DFT results

We ran r2SCAN+U on CoVO4 (space group Cmcm, no. 63) and found that its mean electron effective mass is 2.20 electron masses.
When C6H15NO8 (space group P2_1, no. 4) is calculated with r2SCAN + SOC, the valence spin splitting is 1 meV and the conduction spin splitting is 0.00 meV.
We ran r2SCAN on Nb2InB (space group P63/mmc) and found that its electrons per atom (filled shells, B 2p) is 2.4 and its band centre from the Fermi level (filled shells, B 2p) is -2.90 eV.
When PaAsS4 (space group C2, no. 5) is calculated with r2SCAN+rVV10, the energy above hull is 81 meV/atom, the cohesive energy is 4.73 eV/atom, the density is 4.75 g/cm³ and the formation energy with spin-orbit coupling is -1.037 eV/atom.
We ran r2SCAN on Fe5Co3 (space group Pmmm, no. 47) and found that its mean Bader charge (Fe) is 0.16 e and its mean Bader charge (Co) is -0.26 e.
When Ti2Si (space group Pnma, no. 62) is calculated with r2SCAN, the formation energy is -0.64 eV per atom.
We ran HSE06 on SbTeAt (space group C2/m, no. 12) and found that its calculated band gap is 1.05 eV.
We ran r2SCAN on Pt3AgZn4 (space group Pmmm) and found that its electrons per atom (filled shells, Pt 5d) is 9.3, its band centre from the Fermi level (filled shells, Pt 5d) is -3.48 eV, its electrons per atom (filled shells, Ag 4d) is 9.9, its band centre from the Fermi level (filled shells, Ag 4d) is -5.64 eV, its electrons per atom (filled shells, Zn 3d) is 10 and its band centre from the Fermi level (filled shells, Zn 3d) is -7.62 eV.
We ran r2SCAN on potassium rhodizonate (KC3O3) and found that its calculated band gap is 1.35 eV.
We ran r2SCAN on Co5ZnGe3 (space group P63/mcm) and found that its quadrupole coupling size (Ge) is 27.7 MHz and its highest NQR line (Ge) is 4.60 MHz.
When BaPd2Si2 (space group C2/m, no. 12) is calculated with r2SCAN, the interband ε2 (0.5 eV) is 18, the interband ε2 (0.75 eV) is 15, the interband ε2 (1 eV) is 11, the interband ε2 (1.25 eV) is 12, the interband ε2 (1.5 eV) is 18 and the interband ε2 (2 eV) is 16.
When Sr2Pt5Ge4 (space group Fmmm, no. 69) is calculated with r2SCAN, the colour CIELAB (L*) is 75, the colour CIELAB (a*) is 1, the colour CIELAB (b*) is 7 and the colour CIELAB (C*) is 7.
We ran r2SCAN+rVV10 on Ag2SbSe2S (space group Cmc2_1, no. 36) and found that its reflectance (450 nm) is 33 %, its reflectance (550 nm) is 28 %, its reflectance (633 nm) is 20 % and its reflectance (650 nm) is 19 %.
We ran r2SCAN+rVV10 on VP2H8Br6 (space group I4/m, no. 87) and found that its calculated least direct gap is 0.62 eV.
When SeO2 (space group P42/mbc) is calculated with r2SCAN+rVV10, the mean Bader basin volume (Se) is 14.1 Å³ and the mean Bader basin volume (O) is 14.7 Å³.
We ran r2SCAN on CaPdAl3 (space group I4mm, no. 107) and found that its unscreened plasma energy of free electrons is 6.03 eV, its least unscreened plasma energy over polarisations is 5.94 eV, its lowest plasmon is 13.30 eV, its plasmonic quality −ε1/ε2 at 633 nm is 0.82, its sunlight absorbed by an opaque piece is 32 % and its daylight through a 10 nm film is 34 %.